DFT results

Formula & System & Theory & Remark & Result \\
\hline
clean Ta(110) surface & Si atom (bonded to 4 Ta of the surface) of reacted Si2Cl6 (split into ClSi (on Ta), 5 × Cl (on Ta) and Si (on Ta)), surface coverage 0.81 nm⁻² & RPBE ΔSCF on r²SCAN+rVV10 geometries & not checked against measurements; other products may be lower & E_B(Si 2p3/2) + Φ(adsorbate-free surface) − E_B(Si 2p3/2, Si bonded to 3 Cl and Si in Si₂Cl₆ gas) -6.38 eV \\
hydroxylated monoclinic HfO₂(-111) slab carrying 2.3 terminal OH groups, 2.3 bridging OH groups and 2.3 H₂O molecules per square nanometer of surface & Si atom (in Cl4Si2; bonded to Cl and Si, and to 2 O of the surface) of reacted Si2Cl6 (split into Cl4Si2 (on O) and 2 × Cl (on Hf)), surface coverage 0.76 nm⁻² & HSE06 ΔSCF on r²SCAN+rVV10 geometries & not checked against measurements; other products may be lower & Si 2p3/2 XPS chemical shift referenced to the Si atom bonded to Si and 3 Cl in the free Si₂Cl₆ molecule -1.98 eV \\
bare anatase TiO2(101) & Si atom (bonded to 2 H and 2 I) of intact adsorbed SiH2I2, coverage 0.86 per nm² & r²SCAN ΔSCF on r²SCAN+rVV10 geometries & not checked against measurements; at best metastable, as a reacted form is lower & binding-energy shift ΔE_B of the Si 2p3/2 level from that of Si bound to 2 H and 2 I in gaseous SiH₂I₂ -0.50 eV; ΔE_B(Si 2p3/2), initial-state part (vs. Si bound to 2 H and 2 I in gas-phase SiH₂I₂) 0.59 eV; Si 2p3/2 binding energy shift due to final-state effects (reference: Si attached to 2 H and 2 I in an isolated SiH₂I₂ molecule) -1.09 eV \\
clean Pt(111) surface & Si atom (in Cl3Si; bonded to 3 Cl, and to Pt of the surface) of reacted Si2Cl6 (split into Cl3Si (on Pt), Cl2Si (on Pt) and Cl (on Pt)), surface coverage 0.94 nm⁻² & RPBE ΔSCF on r²SCAN+rVV10 geometries & not checked against measurements; other products may be lower & E_B(Si 2p3/2) + Φ(adsorbate-free surface) − E_B(Si 2p3/2, Si bonded to 3 Cl and Si in Si₂Cl₆ gas) -2.04 eV \\
surface-hydroxylated m-ZrO₂(-111) (4.5 OH_br/nm²) & Si atom (bonded to 4 H, and to 2 O of the surface) of intact adsorbed SiH4, surface coverage 0.75 nm⁻² & r²SCAN ΔSCF on r²SCAN+rVV10 geometries & not checked against measurements; a bond of the surface opens & ΔBE(Si 2p3/2) vs. gas-phase SiH₄ (reference Si bonded to 4 H) -1.88 eV; initial-state part of BE(Si 2p3/2) − BE(2p3/2 of Si bonded to 4 H in SiH₄ gas) 0.14 eV; Si 2p3/2 final-state shift (screening part only) vs. Si bonded to 4 H in SiH₄(g) -2.02 eV \\
α-cristobalite SiO₂(101) slab with single (Q3) silanols at a coverage of 4.9 nm⁻² & Si atom (in C6H18BiClSbSi2; bonded to 3 C and Sb; one of 2 alike) of the adsorbed product of the step O-BiCl2* + Sb(SiMe3)3 → O-BiCl(Sb(SiMe3)2)* + SiMe3Cl (earlier: BiCl3 binds at O-H and loses Cl as HCl), surface coverage 0.61 nm⁻² & HSE06 ΔSCF on r²SCAN+rVV10 geometries & not checked against measurements; the product may have lower forms; less sure, as electrons probably drifted into a level that the hole pulls down & core-level Si 2p3/2 binding-energy shift (relative to Si bonded to 3 C and Sb in gaseous Sb(SiMe3)3) 0.04 eV \\
clean W(110) surface & Si atom (bonded to 4 W of the surface) of reacted SiI4 (split into Si (on W) and 4 × I (on W)), surface coverage 0.88 nm⁻² & PBEsol ΔSCF on r²SCAN+rVV10 geometries & not checked against measurements; other products may be lower & Si 2p3/2 BE shift from Si with 4 bonded I neighbors in SiI₄ vapor (WF of the adsorbate-free surface added) -5.43 eV \\
bare Cu(111) & Si atom (bonded to 2 F, and to 3 Cu of the surface) of intact adsorbed SiF2, coverage 1.14 per nm² & RPBE ΔSCF on r²SCAN+rVV10 geometries & not checked against measurements & Si 2p3/2 BE shift from Si with 2 bonded F neighbors in SiF₂ vapor (WF of the adsorbate-free surface added) -4.55 eV \\
(NH₂ + H)/Si(100)-(2×1) (one pair per dimer, all NH₂ on one side of the row) & Si atom (in H2ISi; bonded to 2 H and I, and to N of the surface) of reacted SiH2I2 (split into H2ISi (on N) and I (with no bond to the surface)), surface coverage 0.85 nm⁻² & r²SCAN ΔSCF on r²SCAN+rVV10 geometries & not checked against measurements; other products may be lower & binding-energy shift ΔE_B of the Si 2p3/2 level from that of Si bound to 2 H and 2 I in gaseous SiH₂I₂ -1.68 eV; ΔE_B(Si 2p3/2), initial-state part (vs. Si bound to 2 H and 2 I in gas-phase SiH₂I₂) -0.37 eV; Si 2p3/2 binding energy shift due to final-state effects (reference: Si attached to 2 H and 2 I in an isolated SiH₂I₂ molecule) -1.31 eV \\
Ru(0001), with a full layer of H in fcc hollows & Si atom (in C8H22N2Si; bonded to H and 2 N, and to 2 Ru of the surface) of reacted SiH2(NHtBu)2 (turned into C8H23N2Si (with H from the slab, on Ru)), coverage 0.63 per nm² & PBEsol ΔSCF on r²SCAN+rVV10 geometries & not checked against measurements; other products may be lower & core-level Si 2p3/2 binding-energy shift (relative to Si bonded to 2 H and 2 N in gaseous SiH2(NHtBu)2, after adding the adsorbate-free surface's work function) 0.01 eV \\
gaseous trichlorosilane (SiHCl3) & Si atom (bonded to H and 3 Cl), gas phase, single molecule & all-electron r²SCAN ΔSCF on r²SCAN+rVV10 geometries & - & ΔBE(Si 2p3/2) vs. gas-phase SiH₄ (reference Si bonded to 4 H) 2.27 eV \\
bare GaN(10-10) & Si atom (in H7NSi3; bonded to 3 H and N) of reacted trisilylamine (split into H7NSi3 (on N) and 2 × H (on Ga)), coverage 1.01 per nm² & r²SCAN ΔSCF on r²SCAN+rVV10 geometries & not checked against measurements; other products may be lower & Si 2p3/2 binding energy shift relative to Si bonded to 3 H and N in gas-phase SiH₃(NSi₂H₆) -0.60 eV; initial-state effect on the Si 2p3/2 BE shift relative to the Si atom bonded to 3 H and N in SiH₃(NSi₂H₆) vapor 0.54 eV; relaxation part of the Si 2p3/2 core-level binding-energy shift relative to Si with 3 H and N neighbors in isolated gas-phase SiH₃(NSi₂H₆) -1.14 eV \\
hydroxylated wurtzite ZnO(0001) surface with 5.6 OH per nm² in bridge sites & Si atom (in SiH3; bonded to 3 H, and to O of the surface) of the adsorbed product of the step O-H* + SiH3(NiPr2) → O-SiH3* + HNiPr2, surface coverage 0.92 nm⁻² & PBEsol ΔSCF on r²SCAN+rVV10 geometries & not checked against measurements; the slab has an unscreened polarization field; the product may have lower forms & Si 2p3/2 binding energy shift relative to Si bonded to 3 H and N in gas-phase SiH₃(NiPr₂) -1.88 eV \\